First-principles data

crystal & system & functional & remark & net s spin on the atom (in its PAW sphere) [electrons] & net p spin on the atom (in its PAW sphere) [electrons] & net d spin on the atom (in its PAW sphere) [electrons] \\
\hline
amorphous InGaZnO4 of low density (4.75 g/cm³) & Zn atom (neighbours O at 1.91, 1.96, 1.96 and 2.19 Å; nearest metal Ga at 2.69 Å; 2.92 Å from the defect) at an O vacancy (charge +1; the missing O was bonded to 1 In, 1 Ga and 2 Zn; nearest metals Zn at 2.1 Å, Ga at 2.2 Å, In at 2.4 Å, Zn at 2.9 Å and Zn at 2.9 Å) & HSE06 on r²SCAN geometries & a learned potential made the glass; this form is never the stable one in HSE06 & 0.004 & 0.004 & 0.002 \\